Calculated properties

- GeO [P4/nmm]: r2SCAN+rVV10 Γ-point frequency of the computational cell's topmost phonon branch 518.3 cm-1